Calculated properties

harmonic transition-state theory on optB88-vdW//rev-vdW-DF2 predicts that dissociation of adsorbed Ru(cyclo[CCHCHCHCH])(CH3)(CO)2 into Ru(CH3)(CO)2* and cyclo[CCHCHCHCH]* on Ru(0001) (remark: the same calculation in rev-vdW-DF2 missed its lab check on barriers; a ligand is bound by another atom than usual; an adsorbate's ring lies on the surface, and has nearly left its metal) has a log10 k_fwd (s⁻¹) at 200 °C of 2.6, a log10 k_fwd (s⁻¹) at 300 °C of 4.4 and a log10 k_fwd (s⁻¹) at 400 °C of 5.7.

harmonic transition-state theory on RPBE//rev-vdW-DF2 predicts that the elementary reaction *Al(Me-amd)(CH3)2 → *Al(Me-amd)(CH3) + *CH3 on RuAl(110) (Al/Ru termination) (Me-amd: N,N'-dimethylacetamidinate) has a log10 k_fwd (s⁻¹) at 200 °C of 11.0, a log10 k_fwd (s⁻¹) at 300 °C of 11.3, a log10 k_fwd (s⁻¹) at 400 °C of 11.5, a log10 of the reverse reaction rate per site in s⁻¹ at unit coverages and 300 °C of 4.6 and a log10 of the reaction probability per gas-surface collision at 300 °C of -10.7.

harmonic transition-state theory on optB88-vdW//rev-vdW-DF2 predicts that the reaction CoCp(CO)2* → CoCp(CO)* + CO* on Si-terminated CoSi2(111) precovered with 3.4 (Cp) per nm² (1.49 nm² cell) (remark: the same calculation in rev-vdW-DF2 missed its lab check on clean surfaces' barriers; the barrier may be far too high, as the path may not begin at the reactant's lowest pose; the layer rearranges into a higher form than its reference, and a lower one may exist; the search may have missed a lower arrangement of the layer; may be too fast, as any rise to the separated fragments isn't counted) has a log10 k_fwd (s⁻¹) at 200 °C of -4.3, a log10 k_fwd (s⁻¹) at 300 °C of -1.7, a log10 k_fwd (s⁻¹) at 400 °C of 0.1 and a common logarithm of the reaction probability per surface collision from the gas phase at 300 °C, layer blocking not included of -11.9.

harmonic transition-state theory on RPBE//rev-vdW-DF2 gives the H-transfer step from adsorbed CH3CCHC to the Rh(100) surface, CH3CCHC* → CH2CCHC* + H* a log10 k_fwd (s⁻¹) at 200 °C of 5.9, a log10 k_fwd (s⁻¹) at 300 °C of 7.1, a log10 k_fwd (s⁻¹) at 400 °C of 7.9 and a log10 of the reverse reaction rate per site in s⁻¹ at unit coverages and 300 °C of 6.5.

harmonic transition-state theory on optB88-vdW//rev-vdW-DF2 predicts that the elementary step AlH(CH3)2* → Al(CH3)2* + H* over Al/Co-terminated CoAl(110) with 14.3 Al adatoms per nm² (lateral cell area: 0.91 nm²) (remark: the same calculation in rev-vdW-DF2 missed its lab check on clean surfaces' barriers; it may split as it lands) has a log10 k_fwd (s⁻¹) at 200 °C of 11.9, a log10 k_fwd (s⁻¹) at 300 °C of 12.2 and a log10 k_fwd (s⁻¹) at 400 °C of 12.4.

harmonic transition-state theory on rev-vdW-DF2 predicts that the reaction Ti(N(CH3)2)3(Cp)* → Ti(cyclo[CCHCHCHCH])(N(CH3)2)3* + H* on Si-terminated C54-TiSi2(111) precovered with 8.8 Cl per nm² (lateral cell area: 1.82 nm²) (remark: this method missed its lab check on clean surfaces' barriers; the surface itself rearranges; the layer rearranges into a lower form than its reference; an adsorbed state may be short-lived; counts from the reactant's rearranged layer; the top may be too high, as its layer is in a higher form than the reactant's; may include a further rebuilding of the surface; may be too fast, as any rise to the separated fragments isn't counted) has a log10 k_fwd (s⁻¹) at 200 °C of -15.4, a log10 k_fwd (s⁻¹) at 300 °C of -10.2 and a log10 k_fwd (s⁻¹) at 400 °C of -6.5.

harmonic transition-state theory on optB88-vdW//rev-vdW-DF2 predicts that the H-transfer step from adsorbed CH3CHOH to the Ni(111) surface, CH3CHOH* → CH3CHO* + H* (remark: the same calculation in rev-vdW-DF2 missed its lab check on barriers) has a log10 k_fwd (s⁻¹) at 200 °C of 7.6, a log10 k_fwd (s⁻¹) at 300 °C of 8.6, a log10 k_fwd (s⁻¹) at 400 °C of 9.3 and a log10 of the reverse reaction rate per site in s⁻¹ at unit coverages and 300 °C of 3.7.

harmonic transition-state theory on RPBE//rev-vdW-DF2 predicts that the formation of Mo(CO)4* and CO* from Mo(CO)5* on the Mo/N-terminated (001) facet of β-phase Mo2N (remark: only an estimate, as no saddle converged) has a log10 k_fwd (s⁻¹) at 200 °C of 8.9, a log10 k_fwd (s⁻¹) at 300 °C of 9.6 and a log10 k_fwd (s⁻¹) at 400 °C of 10.0.

harmonic transition-state theory on r2SCAN+rVV10//rev-vdW-DF2 gives the reaction Ni(CH3N(CH3)CH2CHN(CH3)CH3)Cl2* → NiCl2* + CH3N(CH3)CH2CHN(CH3)CH3* on Al/Ni-terminated NiAl(110) (remark: the same calculation in rev-vdW-DF2 missed its lab check on barriers) a log10 k_fwd (s⁻¹) at 200 °C of 8.8, a log10 k_fwd (s⁻¹) at 300 °C of 9.7, a log10 k_fwd (s⁻¹) at 400 °C of 10.4 and a log10 of the reverse reaction rate per site in s⁻¹ at unit coverages and 300 °C of 8.3.

harmonic transition-state theory on optB88-vdW//rev-vdW-DF2 gives the decomposition step of surface-bound cyclic C(CH2CH3)CH2CH2CH2CH2 to cyclic C(CH2CH3)CH2CH2CH2CH plus adsorbed H on Ir(100) (remark: the same calculation in rev-vdW-DF2 missed its lab check on barriers) a log10 k_fwd (s⁻¹) at 200 °C of 10.7, a log10 k_fwd (s⁻¹) at 300 °C of 11.1, a log10 k_fwd (s⁻¹) at 400 °C of 11.4 and a log10 of the reverse reaction rate per site in s⁻¹ at unit coverages and 300 °C of 4.4.

harmonic transition-state theory on r2SCAN+rVV10//rev-vdW-DF2 gives the elementary step Ni(CH2CHCH2)2* → Ni(CH2CHCH2)(CH2CHCH)* + H* on NiSi2(111) (Si termination) with CH3 pre-adsorbed at 5.2 per nm² (lateral cell area: 1.15 nm²) (remark: the same calculation in rev-vdW-DF2 missed its lab check on clean surfaces' barriers; may be too fast, as any rise to the separated fragments isn't counted) a log10 k_fwd (s⁻¹) at 200 °C of 0.8, a log10 k_fwd (s⁻¹) at 300 °C of 2.9, a log10 k_fwd (s⁻¹) at 400 °C of 4.3 and a common logarithm of the reaction probability per surface collision from the gas phase at 300 °C, layer blocking not included of -0.4.

harmonic transition-state theory on rev-vdW-DF2 predicts that the cleavage of SiHCl3* into SiCl3* and H* on the (100) face of Co/Si-terminated CoSi predosed with 3.2 Me-amd per square nanometre (1.56 nm² cell, Me-amd: N,N'-dimethylacetamidinate) (remark: this method missed its lab check on clean surfaces' barriers; the layer has a lower arrangement that the search missed; a lower path may have been missed; the saddle is mainly another motion than the bond's breaking; may be too fast, as any rise to the separated fragments isn't counted) has a log10 k_fwd (s⁻¹) at 200 °C of 5.0, a log10 k_fwd (s⁻¹) at 300 °C of 6.1, a log10 k_fwd (s⁻¹) at 400 °C of 6.9 and a common logarithm of the reaction probability per surface collision from the gas phase at 300 °C, layer blocking not included of -5.4.

harmonic transition-state theory on rev-vdW-DF2 predicts that the step with initial state cyclo[CCHCHCHCHCH]* and final state CHCHCHCHCHC* on Co (0001) (remark: this method missed its lab check on barriers) has a log10 k_fwd (s⁻¹) at 200 °C of 5.7, a log10 k_fwd (s⁻¹) at 300 °C of 6.9, a log10 k_fwd (s⁻¹) at 400 °C of 7.8 and a log₁₀ of the backward rate constant kb (s⁻¹) at 300 °C of 6.5.

harmonic transition-state theory on optB88-vdW//rev-vdW-DF2 gives Ta(CH3O)5(NH3)* dissociation into Ta(CH3O)4(NH3)* + CH3O* on the nitrogen-terminated (10-11) surface of ε-TaN (remark: the same calculation in rev-vdW-DF2 missed its lab check on barriers; the barrier may be too low, as DFT didn't follow the whole path) a log10 k_fwd (s⁻¹) at 200 °C of 12.9, a log10 k_fwd (s⁻¹) at 300 °C of 12.9, a log10 k_fwd (s⁻¹) at 400 °C of 12.9 and a log10 of the reverse reaction rate per site in s⁻¹ at unit coverages and 300 °C of -0.6.

harmonic transition-state theory on rev-vdW-DF2 predicts that dissociation of adsorbed Mo(CO)4 into adsorbed Mo(CO)3 and CO on the (110) surface of tetragonal MoSi2, Mo/Si-terminated (remark: this method missed its lab check on barriers; a ligand is bound by another atom than usual) has a log10 k_fwd (s⁻¹) at 200 °C of 11.4, a log10 k_fwd (s⁻¹) at 300 °C of 11.8 and a log10 k_fwd (s⁻¹) at 400 °C of 12.1.

harmonic transition-state theory on r2SCAN+rVV10//rev-vdW-DF2 gives the NiSi(010) surface step SiCl3CH2CHCH2(ad) → SiCl2CH2CHCH2(ad) + Cl(ad) (Ni/Si-terminated, cell edges b < a < c) (remark: the same calculation in rev-vdW-DF2 missed its lab check on barriers; the saddle is mainly another motion than the bond's breaking) a log10 k_fwd (s⁻¹) at 200 °C of 6.9, a log10 k_fwd (s⁻¹) at 300 °C of 7.9, a log10 k_fwd (s⁻¹) at 400 °C of 8.5, a log10 of the reverse reaction rate per site in s⁻¹ at unit coverages and 300 °C of -3.2 and a log10 of the reaction probability per gas-surface collision at 300 °C of 0.0.

harmonic transition-state theory on optB88-vdW//rev-vdW-DF2 predicts that the reaction Al(N(CH3)2)Br2* → Al(N(CH3)2)Br* + Br* on Al-terminated D023-ZrAl3(110) (remark: the same calculation in rev-vdW-DF2 missed its lab check on barriers) has a log10 k_fwd (s⁻¹) at 200 °C of 11.7, a log10 k_fwd (s⁻¹) at 300 °C of 11.9, a log10 k_fwd (s⁻¹) at 400 °C of 12.0, a log10 of the reverse reaction rate per site in s⁻¹ at unit coverages and 300 °C of 10.9 and a log10 of the reaction probability per gas-surface collision at 300 °C of 0.0.

harmonic transition-state theory on optB88-vdW//rev-vdW-DF2 gives the reaction SiH3Cl* → SiH2Cl* + H* on Si-terminated PtSi(011) (axes b < a < c) precovered with 3.8 CH2CHCH2 per nm² (1.58 nm² cell) (remark: the same calculation in rev-vdW-DF2 missed its lab check on clean surfaces' barriers) a log10 k_fwd (s⁻¹) at 200 °C of 4.7, a log10 k_fwd (s⁻¹) at 300 °C of 5.9, a log10 k_fwd (s⁻¹) at 400 °C of 6.7, a log10 of the reverse reaction rate per site in s⁻¹ at unit coverages and 300 °C of 1.8 and a common logarithm of the reaction probability per surface collision from the gas phase at 300 °C, layer blocking not included of -5.2.

harmonic transition-state theory on RPBE//rev-vdW-DF2 gives the reaction Mo(CH2CHCH2)Cp(CO)* → Mo(CH2CHCH2)(CO)* + (Cp)* on Mo(111) (remark: an adsorbate's ring lies on the surface, and has nearly left its metal; DFT didn't follow the whole path) a log10 k_fwd (s⁻¹) at 200 °C of 10.2, a log10 k_fwd (s⁻¹) at 300 °C of 10.8 and a log10 k_fwd (s⁻¹) at 400 °C of 11.3.

harmonic transition-state theory on RPBE//rev-vdW-DF2 gives the reaction HfCp(NH)Cl* → HfCpNCl* + H* on Hf/N-terminated HfN(100) (remark: the barrier may be too low, as DFT didn't follow the whole path) a log10 k_fwd (s⁻¹) at 200 °C of -2.4, a log10 k_fwd (s⁻¹) at 300 °C of 0.3, a log10 k_fwd (s⁻¹) at 400 °C of 2.2 and a log10 of the reverse reaction rate per site in s⁻¹ at unit coverages and 300 °C of 2.2.

harmonic transition-state theory on r2SCAN+rVV10//rev-vdW-DF2 predicts that the reaction Al(N(CH3)2)(dmap)* → Al(N(CH3)2)* + dmap* on Al/Cu-terminated θ-CuAl2(101) (dmap: 1-dimethylamino-2-propoxide) (remark: the same calculation in rev-vdW-DF2 missed its lab check on barriers; DFT didn't follow the whole path) has a log10 k_fwd (s⁻¹) at 200 °C of -2.7, a log10 k_fwd (s⁻¹) at 300 °C of 0.3, a log10 k_fwd (s⁻¹) at 400 °C of 2.4 and a log10 of the reverse reaction rate per site in s⁻¹ at unit coverages and 300 °C of 3.8.

harmonic transition-state theory on rev-vdW-DF2 predicts that the elementary step *Si(CH3)3(OC(CH3)(CHC(CH3)(O))) → *Si(CH3)2(OC(CH3)(CHC(CH3)(O))) + *CH3 over Pt(111) (remark: this method missed its lab check on barriers) has a log10 k_fwd (s⁻¹) at 200 °C of 0.0, a log10 k_fwd (s⁻¹) at 300 °C of 1.9, a log10 k_fwd (s⁻¹) at 400 °C of 3.3, a log10 of the reverse reaction rate per site in s⁻¹ at unit coverages and 300 °C of -7.4 and a log10 of the reaction probability per gas-surface collision at 300 °C of -2.6.

harmonic transition-state theory on optB88-vdW//rev-vdW-DF2 predicts that the reaction cyclo[CCHCHCHCH]* → CHCHCHCHC* on Si-terminated HfSi(210) (axes b < c < a) (remark: the same calculation in rev-vdW-DF2 missed its lab check on barriers; a much lower path may exist) has a log10 k_fwd (s⁻¹) at 200 °C of -5.3, a log10 k_fwd (s⁻¹) at 300 °C of -2.0, a log10 k_fwd (s⁻¹) at 400 °C of 0.3 and a log₁₀ of the backward rate constant kb (s⁻¹) at 300 °C of 0.0.

harmonic transition-state theory on optB88-vdW//rev-vdW-DF2 gives *CH2C(CH)CH2 → *CH2CCH + *CH2 on the Al-terminated (10-11) facet of Ni2Al3 (remark: the same calculation in rev-vdW-DF2 missed its lab check on barriers) a log10 k_fwd (s⁻¹) at 200 °C of -3.6, a log10 k_fwd (s⁻¹) at 300 °C of -0.7, a log10 k_fwd (s⁻¹) at 400 °C of 1.4 and a log10 of the reverse reaction rate per site in s⁻¹ at unit coverages and 300 °C of -2.6.